DFT results

Calculations on Au$_{2}$HgSiSe$_{4}$ (I$\bar{4}$2m, No. 121) with LDA yield a volume of 24.4 Å³ per atom.
With PET-OMat-S (machine-learned potential), we obtain for La$_{2}$Ni$_{2}$O$_{5}$ (C2/c, No. 15) (at 6 GPa) a volume of 12.5 Å³ per atom.
Calculations on ScAlN2 (Pca21) with GGA-PBEsol yield a volume of 11.6 Å³ per atom.
Calculations on Hg$_{2}$Cd$_{5}$S$_{7}$ (I$\bar{4}$m2, No. 119) with SevenNet-0 (machine-learned potential) yield a volume of 26.5 Å³ per atom.
With GGA-PBEsol, we obtain for Ru3CuGa4 (R-3m) (at 8 GPa) a volume of 12.9 Å³ per atom.
Calculations on Cd$_{3}$Be$_{3}$Se$_{2}$Te$_{4}$ (Cm, No. 8) with MACE-MPA-0 (machine-learned potential) yield a volume of 27.1 Å³ per atom.
Calculations on Ru3Mo4 (I4/mmm) with MACE-MPA-0 (machine-learned potential) (remark: doubtful: it relaxed to a cell whose proportions differ from the given one's by over 8%) yield a volume of 14.9 Å³ per atom.
With GGA-PBEsol, we obtain for BeMg$_{2}$SeTe$_{2}$ (Imm2, No. 44) ((010) in-plane biaxial strain of +2.4%) a volume of 27.7 Å³ per atom.
Calculations on LaNiSn (P6$_{3}$/mmc, No. 194) with GGA-PBEsol yield a volume of 22.9 Å³ per atom.
Calculations on LaAgGa (P63/mmc) with HSE yield a volume of 24.4 Å³ per atom.
Calculations on GdY$_{2}$Ag$_{3}$In$_{3}$ (Amm2, No. 38) ((001) in-plane biaxial strain of +0.5%) with PET-OMat-S (machine-learned potential) yield a volume of 24.0 Å³ per atom.
Calculations on Pd$_{2}$AgCu$_{2}$In (P$\bar{6}$m2, No. 187) (at 8 GPa) with PET-OMat-S (machine-learned potential) yield a volume of 14.7 Å³ per atom.